First-principles data

1. α-cristobalite SiO2(101) with 4.9 single silanols per nm², etch step (*O)Si(CH3)3 + HF(g) + H2O(g) → *OH + H2O(g) + SiF(CH3)3(g) (HF breaking the last Si-O back bond, with H2O as the proton's relay), 1.63 nm² cell: r2SCAN+rVV10 (remark: charges from the smooth valence density) Bader charge of the reacting Si atom at the transition state 2.91 e, Bader charge of the reacting F atom at the transition state -0.84 e